clean RuAl(110) surface, surface Ru atom (bonded to 6 Al and 4 Ru, and to Al of the adsorbate; level with the adsorbate-free surface's top heavy atom) beside reacted AlMe2(OiPr) (split into C4H10AlO (on Al and Ru) and CH3 (on Ru)), at a coverage of 1.00/nm²; RPBE ΔSCF on r2SCAN+rVV10 geometries (remark: its lab check passed, but had no case like this; other products may be lower); Ru 3d5/2 chemical shift referenced to the substrate's own Ru 3d5/2 line -0.12 eV